Simulation summary

r2SCAN + spin-orbit coupling gives electron carriers in wadsleyite (magnesium orthosilicate) (Imma) a thermoelectric power at 900 K and a carrier density of 1e+18 cm⁻³ of -521 uV/K, a thermoelectric power at 900 K and a carrier density of 1e+19 cm⁻³ of -325 uV/K and a thermoelectric power at 900 K and a carrier density of 1e+20 cm⁻³ of -145 uV/K. r²SCAN gives YCuSi (P63/mmc) an Y-projected ⟨ωph⟩ of 134 cm⁻¹, a Cu-projected ⟨ωph⟩ of 155 cm⁻¹ and a Si-projected ⟨ωph⟩ of 272 cm⁻¹. r2SCAN + spin-orbit coupling predicts that electrons in Ta2W2O11 (R-3m) has a thermoelectric power at 900 K and a carrier density of 1e+18 cm⁻³ of -641 uV/K, a thermoelectric power at 900 K and a carrier density of 1e+19 cm⁻³ of -444 uV/K, a thermoelectric power at 900 K and a carrier density of 1e+20 cm⁻³ of -256 uV/K and a thermoelectric power at 900 K and a carrier density of 1e+21 cm⁻³ of -126 uV/K. PBEsol + spin-orbit coupling gives Zr2CSb (P63/mmc) an ωp of 5.0 eV, an rms Fermi velocity of 0.57 ×10⁶ m/s, an electron–phonon coupling-weighted log-average phonon energy ħω_log of 17 meV, a coupling-weighted RMS phonon energy of 28 meV, an electron-phonon coupling constant λ times mean square phonon energy of 390 meV² and a median phonon energy weighted by α²F(ω)/ω of 17 meV. r2SCAN+rVV10 gives SrGe2P2 (R-3m) (T = 300 K) a 50% thermal conductivity accumulation frequency at 100 nm grain size of 82 cm⁻¹ and a 90% thermal conductivity accumulation frequency at 100 nm grain size of 128 cm⁻¹. r2SCAN + spin-orbit coupling gives SrY2S4 (Cmcm) a thermoelectric power of the undoped crystal at 900 K with density-of-states scattering of -903 uV/K. r²SCAN gives luberoite (Pt5Se4) (T = 300 K) a frequency below which phonons contribute 50% of κL of 48 cm⁻¹ and a frequency below which phonons contribute 90% of κL of 99 cm⁻¹. r2SCAN+U and HSE06 predicts that ZnNi2AsO6 (P1) has a longitudinal piezoelectric e constant maximised over direction of 1.60 C/m², a maximum d33 over all directions of 13.9 pC/N, a maximum shear piezoelectric charge constant of 26.7 pC/N, a magnitude of the hydrostatic piezoelectric strain constant of 3.5 pC/N, a maximum longitudinal piezoelectric voltage coefficient g33* of 94.8 mV m/N and a max. coupling kt² of 7.3 %. r²SCAN gives lanthanum hypophosphite (P-1) (T = 300 K) a lattice contribution to the thermal conductivity along a within one grain of size 100 nm of 1.3 W/m·K, a phonon thermal conductivity in the b direction inside one 100 nm grain of 1.2 W/m·K and an intragrain lattice thermal conductivity along c for a grain size of 100 nm of 1.1 W/m·K. r²SCAN gives cesium tetrafluoroaurate (Immm) an isochoric specific heat capacity (298 K) of 0.319 J/g·K. r²SCAN gives olivine NaYGeO4 (T = 300 K) a percentage ratio of third-order to harmonic forces under classical thermal sampling of 16, a percentage contribution of four-phonon processes to the scattering of heat-carrying phonons of 5 and a Wigner coherence term as a percentage of total κL of 7. HSE06 gives electron carriers in Sm2O2(CN2) (P-3m1) a thermoelectric power at 300 K and a carrier density of 1e+18 cm⁻³ of -469 uV/K, a thermoelectric power at 300 K and a carrier density of 1e+19 cm⁻³ of -275 uV/K, a thermoelectric power at 300 K and a carrier density of 1e+20 cm⁻³ of -115 uV/K and a thermoelectric power at 300 K and a carrier density of 1e+21 cm⁻³ of -65 uV/K.